{"compound": "NiCo3Ca2Si4", "space_group": "C222", "method": "PBEsol", "density [g/cc]": 4.881, "mean nearest-neighbour (NN) spacing [Å]": 2.396, "a [Å]": 5.446, "lattice parameter b [Å]": 9.816, "unit cell dimension c [Å]": 5.448, "average nearest-neighbor distance at the 16-coordinate Ca site [Å]": 3.064}
{"compound": "LuInCu2Te4", "space_group": "P2/m", "method": "r²SCAN", "atomic volume [Å³ per atom]": 27.6}